[ωB97X-D3(BJ)] IrCl₃···SiH₂Cl₂ precursor complex on the gas-phase silylation pathway to Ir(SiHCl₂)Cl₂ + HCl, spin multiplicity 3: Ir-Cl distance (bond that the reaction breaks) = 2.22 Å, Ir-Cl Mayer bond order (bond that the reaction breaks) = 1.01, H-Si distance (bond that the reaction breaks) = 1.96 Å, H-Si Mayer bond order (bond that the reaction breaks) = 0.27, Ir-Si distance (bond that the reaction forms) = 2.40 Å, Ir-Si Mayer bond order (bond that the reaction forms) = 0.72